Calculated properties

With r²SCAN, we obtain for a Ga atom (bonded to 4 O; 3.22 Å from the defect) at an O vacancy holding one H (charge +1; as H on metal; the missing O was bonded to 2 Ga and 1 Zn; nearest metals Ga at 1.7 Å, Zn at 2.2 Å, Ga at 2.2 Å, Zn at 2.8 Å and Ga at 3.2 Å) in amorphous In-Ga-Zn oxide (In:Ga:Zn = 2:3:1) (remark: not checked against measurements; a learned potential made the glass; includes a lasting rearrangement of the glass; without the cell's charged background, about 0.2 eV higher per unit of positive charge; with the core hole its sign may differ) a Ga 1s binding energy shift without final-state effects, relative to the Ga average in the defect-free film of 0.45 eV and a defect-induced initial-state shift in the Ga 1s binding energy of the same atom of 0.19 eV.

Calculations on the reaction O-H* + SiMeCl3 → O-SiMeCl2* + HCl (first ligand exchange) on hydroxylated α-Al2O3(0001), with 15.3 bridging OH per nm² (1.37 nm² cell) with transition-state theory on rev-vdW-DF2//r2SCAN+rVV10 (remark: r2SCAN+rVV10 missed its lab check on barriers) yield a log10(k/s⁻¹) from the adsorbed state at 300 °C of 3.5 and a log10(k/s⁻¹) from the adsorbed state at 400 °C of 4.8.

Calculations on the reaction HCl(g) → HCl(surface, split or whole) on HCl-dosed β-Si3N4(10-10) with 4.5 nm⁻² NH2 and 4.5 nm⁻² NH, at HCl coverage 0.8 nm⁻² (periodic surface cell, 1.32 nm² in area) with r2SCAN+rVV10 (remark: not checked against measurements) yield a cumulative average reaction energy up to this coverage, starting from zero of -1.52 eV.

With binary-encounter-Bethe (BEB) theory on Hartree-Fock orbitals with an ωB97M-V threshold, we obtain for gaseous SnMeF (name: fluoro(methyl)tin) (remark: this method missed its lab check) a peak electron-impact TICS of 7.65 Å².

With PBE0-D3(BJ)//ωB97X-D3(BJ), we obtain for the homogeneous gas reaction IrCl3 + SiCl2 → Ir(SiCl3)Cl2 (bond insertion) (remark: the same calculation in ωB97M-V missed its lab check on transition metals' reaction enthalpies; strong spin-orbit coupling is left out) a reaction enthalpy ΔHr (298 K) of -324.1 kJ/mol.

With DD-PBE0 on HSE06 geometries, we obtain for the lithium–tin complex (Li_Ga–Sn_Ga) in α-GaN (charge 0, spin 1/2, about C1 symmetry, nucleus: Ga with 4 N at 1.92 to 1.95 Å, 1.95 Å from the atom with the most spin) a ⁶⁹Ga nuclear quadrupole coupling eQV_zz/h of 14.0 MHz and a spin-up minus spin-down electron count in the atom's Voronoi cell of -0.004 electrons.

With G0W0@ωB97X-D3(BJ)//ωB97X-D3(BJ), we obtain for gaseous Al(GeH3)Cl2 (name: dichloro(germyl)aluminium) a vertical ionization energy from occupied level 1 (counted from the HOMO, degenerate levels as one) of 10.6 eV.

With rev-vdW-DF2, we obtain for subsurface O interstitial in Ru(10-10) (least strongly bound atom of the O adlayer (4.3 nm⁻², 3 per cell), lowest-energy site at a depth of up to 2.15 Å, other adatoms remaining on the surface) an O vibrational frequency (lowest of three modes, frozen lattice) of 297 cm⁻¹, a middle of the three vibrational frequencies of O (host atoms fixed) of 380 cm⁻¹ and a frozen-host frequency of the hardest of the three vibrational modes of the oxygen atom of 588 cm⁻¹.

With r²SCAN, we obtain for strontium on the aluminum site (Sr_Al) in wurtzite AlN (spin magnetic moments of 1 and 0 μB in charge states 0 and -1, respectively) (remark: from an extrapolated curve; such barriers missed their lab check, and real ones can be far lower) a classical h⁺ capture barrier (CCD curve crossing, q_initial = -1) of 0.14 eV.

With RPBE//rev-vdW-DF2, we obtain for C2H6* → C2H5* + H* on the Si-terminated Mo5Si3(110) surface (remark: the barrier may be too low, as DFT didn't follow the whole path; the reactant is unbound in this method, so this means little) an Ea from the adsorbed reactant of 1.36 eV.

With GGA-PBEsol, we obtain for a single C adatom on monolayer WS2 (remark: the same calculation in r2SCAN+rVV10 missed its lab check on barriers; assumes that the spin changes freely along the path) an adatom migration barrier for hopping in the most favourable direction of 0.318 eV.

Calculations on H-MoSTe on MoSe2 (bilayer, AbA CaC, Te-Mo-S bottom to top) (bottom-up stacking notation, uppercase anions, strained into a commensurate 1×1 cell) with rev-vdW-DF2 (remark: not checked against measurements) yield a VBM relative to the vacuum level above of -6.159 eV and a CBM vs. vacuum (top surface) of -5.384 eV.

Calculations on oxygen on the antimony site (O_Sb) in zinc-blende GaSb (spin magnetic moments of 0 and 1 μB in charge states +1 and 0, respectively) with r2SCAN + one-dimensional multiphonon theory with HSE06 coupling (remark: one charge is never the lowest (negative U); such values missed their lab check badly, and real capture can be far faster) yield a direct multiphonon electron capture cross-section at 300 K, charge state +1 of 5.1e-13 cm² and a direct nonradiative multiphonon hole capture cross section at T = 300 K, initial charge state 0 of 4e-15 cm².

Calculations on the gas-phase dissociative ionization e⁻ + NbCl4(OSiMe3) → NbCl3(OSiMe3) + Cl⁺ + 2 e⁻ with r2SCAN-D4//ωB97X-D3(BJ) (remark: not checked against measurements) yield a 0 K thermochemical threshold energy of 16.46 eV.

Calculations on interstitial-type O defect near the boundary of non-crystalline HfO2 on non-crystalline InGaZn4O7 (host a-HfO2, depth from interface 2: 0.1 Å, bonded neighbors: 1 O at q = +2, 2 Hf and 1 In at q = -2) with HISS (remark: one site in one model; the defect moves or rebonds away from this site; its depth differs with its charge; the same calculation in HSE06 missed its lab check) yield a Hubbard U of the defect level, U_eff, with q = 0 as the middle charge state of 1.21 eV.

Calculations on the aqueous cleavage of the V-O bond of VO(OH)2-OVO(OH)2 (a cluster model of V2O5) by water (3 further explicit waters, in pure water, hydrolysis) with ωB97M-V/C-PCM//B3LYP-D4 (remark: this method missed its lab check; includes the metal's uptake of water; the metal may hold too few waters; forms with a further bridge, which can be much lower, were left out) yield a Gibbs free energy of the reactant complex relative to the separated reactants at 25 °C of 22.4 kJ/mol and a transition-state Gibbs energy with respect to the separated reactants (V–O scission, 25 °C) of 50.4 kJ/mol.